Formula, Symmetry, observed, Method, Result
monoclinic C7H4ONBr, P21, -, r2SCAN+rVV10 shifted to the HSE06 gap, principal refractive index at 589 nm (24° from a) 1.58; index of refraction for b-polarized light (589 nm) 2.09; n(589 nm) at 31° from c 2.24
monoclinic C8H16N4O5, P21, -, r2SCAN+rVV10 shifted to the HSE06 gap, index of refraction for b-polarized light (589 nm) 1.61; principal refractive index at 589 nm (41° from a) 1.67; n(589 nm) at 31° from c 1.72
CuSbTe2, Pnma, -, r2SCAN+rVV10 shifted to the HSE06 gap, index of refraction along a at a wavelength of 589 nm 4.69; index of refraction for b-polarized light (589 nm) 4.82; refractive index n_c at 589 nm 5.15
monoclinic Ca3N6Pu2Th, C2/m, -, r2SCAN shifted to the HSE06 gap, n(589 nm) at 37° from c 2.35; principal refractive index at 589 nm (24° from a) 2.66; index of refraction for b-polarized light (589 nm) 3.23
monoclinic C10H14N4S2, P21/c, -, r2SCAN+rVV10 shifted to the HSE06 gap, index of refraction along a at a wavelength of 589 nm 1.75; index of refraction for b-polarized light (589 nm) 1.76; refractive index along c* at a wavelength of 589 nm 2.02
orthorhombic TlCl (thallous chloride), Cmcm, "TlCl (Pm-3m): refractive index 2.193 (single crystal), refractive index 2.162 (long-wavelength limit, n infinity)", r2SCAN+rVV10 shifted to the HSE06 gap, index of refraction along a at a wavelength of 589 nm 2.25; index of refraction for b-polarized light (589 nm) 2.35; refractive index n_c at 589 nm 2.39
monoclinic Bi2Cs2NpS6, C2/m, -, r2SCAN+rVV10 shifted to the HSE06 gap, refractive index along c* at a wavelength of 589 nm 2.38; index of refraction along a at a wavelength of 589 nm 2.69; index of refraction for b-polarized light (589 nm) 2.69
monoclinic CoFeLi3O5, C2/m, -, r2SCAN+U shifted to the HSE06 gap, n(589 nm) at 33° from c 2.08; refractive index n for 589 nm light polarised nearly perpendicular to (010) 2.80; principal refractive index at 589 nm (16° from a) 2.95
CsAgPuCl6, P-31c, -, r2SCAN+rVV10 shifted to the HSE06 gap, real part of the refractive index at 589 nm with the electric field perpendicular to c 1.93; refractive index n_c at 589 nm 1.76
trigonal CsF6HgRh, P312, -, r2SCAN shifted to the HSE06 gap, real part of the refractive index at 589 nm with the electric field perpendicular to c 1.65; refractive index n_c at 589 nm 1.54
orthorhombic CrCuHfS4, Imma, -, r2SCAN shifted to the HSE06 gap, index of refraction along a at a wavelength of 589 nm 3.92; index of refraction for b-polarized light (589 nm) 3.46; refractive index n_c at 589 nm 3.53
C24H20N4O4, P-1, -, r2SCAN+rVV10 shifted to the HSE06 gap, principal refractive index at 589 nm (37° from a) 1.57; principal refractive index at 589 nm (55° from b) 1.97; n(589 nm) at 26° from c 2.24
tetragonal Br2Cs, I4/mmm, -, r2SCAN+rVV10 shifted to the HSE06 gap, real part of the refractive index at 589 nm with the electric field perpendicular to c 1.66; refractive index n_c at 589 nm 3.76
orthorhombic Li4O4Po, Cmcm, -, r2SCAN shifted to the HSE06 gap, index of refraction along a at a wavelength of 589 nm 2.16; index of refraction for b-polarized light (589 nm) 2.02; refractive index n_c at 589 nm 2.13
monoclinic CeCl8Cs2, C2/m, -, r2SCAN+rVV10 shifted to the HSE06 gap, n(589 nm) at 3° from c 1.74; index of refraction for b-polarized light (589 nm) 1.75; RI at 589 nm (almost normal to the bc plane) 1.92
rhombohedral CeCs4La3S8, R-3m, -, r2SCAN+rVV10 shifted to the HSE06 gap, real part of the refractive index at 589 nm with the electric field perpendicular to c 2.06; refractive index n_c at 589 nm 1.99
monoclinic Cs2F12Fe3Zn, C2/m, -, r2SCAN+U shifted to the HSE06 gap, principal refractive index at 589 nm (13° from b) 1.56; principal refractive index at 589 nm (20° from a) 1.57; n(589 nm) at 50° from c 1.60
orthorhombic Ca2MnP2, Ibam, -, r2SCAN shifted to the HSE06 gap, index of refraction along a at a wavelength of 589 nm 3.51; index of refraction for b-polarized light (589 nm) 3.28; refractive index n_c at 589 nm 3.62
monoclinic Cs2N2Tb6Te7, C2/m, -, r2SCAN+rVV10 shifted to the HSE06 gap, index of refraction for b-polarized light (589 nm) 2.87; RI at 589 nm (almost normal to the bc plane) 2.76; n(589 nm) at 4° from c 2.95
VO2(IO3), Cc, -, r2SCAN+rVV10 shifted to the HSE06 gap, index of refraction for b-polarized light (589 nm) 2.20; principal refractive index at 589 nm (7° from a) 2.29; n(589 nm) nearly ⊥ ab 2.57
triclinic F8Li2RbSn, P-1, -, r2SCAN shifted to the HSE06 gap, principal refractive index at 589 nm (33° from b) 1.38; n(589 nm) at 50° from c 1.38; principal refractive index at 589 nm (44° from a) 1.52
orthorhombic Np3S5, Pnma, -, r2SCAN shifted to the HSE06 gap, index of refraction along a at a wavelength of 589 nm 2.94; index of refraction for b-polarized light (589 nm) 2.97; refractive index n_c at 589 nm 3.14
tetragonal CaBeF4 (calcium tetrafluoroberyllate), I41/amd, "refractive index 1.393 (at 589 nm, greatest principal value), refractive index 1.388 (at 589 nm, least principal value)", r2SCAN shifted to the HSE06 gap, real part of the refractive index at 589 nm with the electric field perpendicular to c 1.40; refractive index n_c at 589 nm 1.42
monoclinic K3S3Tl, C2/m, -, r2SCAN+rVV10 shifted to the HSE06 gap, principal refractive index at 589 nm (32° from a) 2.01; index of refraction for b-polarized light (589 nm) 2.18; n(589 nm) at 41° from c 2.20
monoclinic Br6LiTiTl2, C2/m, -, r2SCAN+U+rVV10 shifted to the HSE06 gap, index of refraction for b-polarized light (589 nm) 2.18; principal refractive index at 589 nm (66° from a) 2.18; n(589 nm) at 22° from c 2.20
rhombohedral HfNp3O12Rb2, R-3m, -, r2SCAN shifted to the HSE06 gap, real part of the refractive index at 589 nm with the electric field perpendicular to c 2.06; refractive index n_c at 589 nm 2.04
monoclinic AsBiNa2Te4, P2/m, -, r2SCAN+rVV10 shifted to the HSE06 gap, n(589 nm) nearly ⊥ ab 4.49; index of refraction for b-polarized light (589 nm) 5.76; principal refractive index at 589 nm (5° from a) 5.74
monoclinic BrCl3V, P21/m, -, r2SCAN+U+rVV10 shifted to the HSE06 gap, principal refractive index at 589 nm (26° from a) 1.95; principal refractive index at 589 nm (6° from b) 1.96; n(589 nm) at 25° from c 2.08
C7H5O2Cl, P-1, -, r2SCAN+rVV10 shifted to the HSE06 gap, principal refractive index at 589 nm (30° from a) 1.52; n(589 nm) at 45° from c 1.90; index of refraction at 589 nm along another principal axis inclined at 45° to c 2.15
Rb2NaZrOF5, I4mm, -, r2SCAN shifted to the HSE06 gap, real part of the refractive index at 589 nm with the electric field perpendicular to c 1.50; refractive index n_c at 589 nm 1.59
CoF3, C2/c, "CoF3 (R-3c): refractive index 1.703 (at 589 nm, in the basal plane)", r2SCAN+U shifted to the HSE06 gap, index of refraction along a at a wavelength of 589 nm 1.69; refractive index along c* at a wavelength of 589 nm 1.75; index of refraction for b-polarized light (589 nm) 1.78
monoclinic CeCl6Pt, C2/m, -, r2SCAN+rVV10 shifted to the HSE06 gap, index of refraction for b-polarized light (589 nm) 2.12; n(589 nm) at 3° from c 2.52; RI at 589 nm (almost normal to the bc plane) 2.93